## orthorhombic CdSbAs (space group #24), temperature: 600, bands: hse06, carriers: holes, doping: 19
AMSET without the carriers' screening of phonons (r²SCAN's bands fitted to HSE06's, with spin-orbit coupling) results
p-type Seebeck coefficient S (10¹⁹ cm⁻³, 600 K, AMSET): 264 μV K⁻¹
(S²σ)_max for hole doping (AMSET, T = 600 K): 17.8 μW/(cm K²)
p-type PF_max (AMSET, best axis, 600 K): 21.3 μW/(cm K²)
ratio of the maximum p-type power factor along the best axis to the worst-axis power factor at the same carrier concentration (AMSET, 600 K): 1.3
peak p-type ZT at 600 K with an assumed lattice thermal conductivity: 0.47

## BiSb3Te6 (space group C2/m)
AMSET without the carriers' screening of phonons (r²SCAN's bands fitted to HSE06's, with spin-orbit coupling) results
p-type Seebeck coefficient S (10¹⁹ cm⁻³, 600 K, AMSET): 211 μV K⁻¹
intrinsic hole–polar-phonon scattering rate at 600 K: 59.2 per ps
polar optical phonon (POP) fraction of intrinsic hole scattering at 600 K: 76 %
AMSET electrical conductivity at 600 K for a hole concentration of 10¹⁹ cm⁻³: 234 S/cm

## orthorhombic ThSnNSeI (space group #59), temperature: 600, bands: hse06, carriers: holes, doping: 19
AMSET without the carriers' screening of phonons (r²SCAN's bands fitted to HSE06's, with spin-orbit coupling) results
p-type Seebeck coefficient S (10¹⁹ cm⁻³, 600 K, AMSET): 305 μV K⁻¹
(S²σ)_max for hole doping (AMSET, T = 600 K): 9.4 μW/(cm K²)
p-type PF_max (AMSET, best axis, 600 K): 14.6 μW/(cm K²)
ratio of the maximum p-type power factor along the best axis to the worst-axis power factor at the same carrier concentration (AMSET, 600 K): 1000
peak p-type ZT at 600 K with an assumed lattice thermal conductivity: 0.45

## Ge4Te3S (space group R-3m), temperature: 600, bands: hse06, carriers: holes, doping: 19
AMSET without the carriers' screening of phonons (r²SCAN's bands fitted to HSE06's, with spin-orbit coupling) results
p-type Seebeck coefficient S (10¹⁹ cm⁻³, 600 K, AMSET): 312 μV K⁻¹